rhombohedral C3I3N3 (R-3c, no. 167), 3 GPa by optB88-vdW -> calculated band gap E_g 2.17 eV
Rb2CdPbTe4 (I-42m) by BLYP+D3 -> E_form -0.79 eV/atom
tetragonal Hg2PoTe (P4/mmm, no. 123), uniaxial strain ε = +1% along [110] by MS-B86bl -> DOS near E_F (about ±0.2 eV) 0.582 states/eV per atom, average Fermi velocity 8.379 10⁵ m/s, strain-induced change in total energy 0.794 meV atom⁻¹, uniaxial stress (+ tensile, − compressive) 0.815 GPa
trigonal SeTeV (P3m1, no. 156) by DFT (LDA) -> DOS near E_F (about ±0.2 eV) 0.860 states/eV per atom, average Fermi velocity 2.812 10⁵ m/s, spin polarisation in the vicinity of the Fermi level 0.44 %, largest on-site spin moment 0.167 Bohr magnetons
cubic Ba2BrKO6 (Fm-3m, no. 225) by DFT-PBEsol -> frequency of the lowest Γ-point optical mode (negative values denote imaginary frequencies) -57.39 1/cm, average ε_∞ 3.897, orientationally averaged refractive index in the long-wavelength limit 1.974, Δn (n_e − n_o) 0.000
cubic Co2MgNb (Fm-3m, no. 225) by LAK -> average volume per atom 14.5 Å3/atom
rhombohedral CHf3N2Zr (R3m, no. 160), uniaxial strain ε = +3% along [11-20] by DFT-r2SCAN -> calculated band gap E_g 0.00 eV
monoclinic C10H8N2Se2 (P21/c, no. 14), with the lattice vectors of C10H8N2S2 by DD-r²SCANH -> calculated smallest direct gap 4.452 eV
tetragonal BaGeLi2O4 (I-42m, no. 121) by MACE-MPA-0 (machine-learned potential) -> E_form -2.31 eV/atom
orthorhombic AlIn3P2Sb2 (Amm2, no. 38) by DFT-r2SCAN -> electron effective mass m* 0.06 m₀
tetragonal Al3MoRu2 (P4/mmm, no. 123) by DFT-PBEsol -> single-crystal elastic constant C33 282.3 GPa, single-crystal elastic constant C44 134.0 GPa, ν_VRH 0.286, polycrystalline longitudinal sound velocity 6.684 km s⁻¹, speed of sound (shear waves, polycrystal) 3.659 km s⁻¹, elastic Debye temperature θ_D 506.8 K
orthorhombic As2La4PSb (Cmmm, no. 65) by CHGNet 0.3.0 (machine-learned potential) -> average volume per atom 29.8 Å3/atom
Ag2O (R-3m), +3.6% biaxial strain in the (0001) plane, other dimensions held by DFT-r2SCAN -> mean distance to the closest neighbouring atom 2.346 Å, smallest first-neighbour distance of oxygen 2.325 Å, distance from oxygen to the furthest atom in its first coordination sphere 2.388 Å
Gd2CN2O2 (P-3m1), +0.75% biaxial strain in the (0001) plane by PBEsol+SOC -> total magnetic moment per atom 1.99 μB per atom
MoNi4 (R-3m) by EAM (force field) -> single-crystal elastic constant C11 211.0 GPa, single-crystal elastic constant C12 99.99 GPa, single-crystal elastic constant C13 72.37 GPa, single-crystal elastic constant C33 262.2 GPa, single-crystal elastic constant C44 26.24 GPa
rhombohedral AsInSZn (R3m, no. 160) by DFT-PBEsol -> density ρ 4.977 g/cm³, mean distance to the closest neighbouring atom 2.458 Å, cell length a 4.091 Å, c-axis length 19.83 Å, average nearest-neighbor distance at the 4-coordinate Zn site 2.451 Å
cubic Cu (Im-3m, no. 229), 2 GPa by DFT-HSE06 -> calculated band gap E_g 0.00 eV; vs measured: Cu (phase not stated) at ambient pressure: band gap 0 eV (a metal, no gap)
BaWP3 (C2/m) by DFT-PBEsol -> average volume per atom 24.6 Å3/atom
LaSc3O6 (R-3) by DFT-HSE06 -> E_form -3.59 eV/atom
monoclinic Cd2O8Ru3 (C2/m, no. 12) by DFT-PBEsol -> density ρ 7.009 g/cm³, mean distance to the closest neighbouring atom 2.010 Å, cell length a 11.26 Å, unit-cell parameter b 5.651 Å, c-axis length 5.243 Å, β (conventional cell) 111.3 degrees
orthorhombic Al5Co2CuNi2 (Amm2, no. 38) by DFT-r2SCAN -> DOS near E_F (about ±0.2 eV) 0.420 states/eV per atom
CoIrNi2Cu2 (C2/m) by DFT-PBEsol -> E_form 0.09 eV/atom
AgCdInSe3 (Cm), Cm order with 57% unlike pairs by DFT-HSE06 -> E_form -0.60 eV/atom
MgZnBiSbN4 (Pc) by DFT-HSE06 -> median optical excitation energy 5.496 eV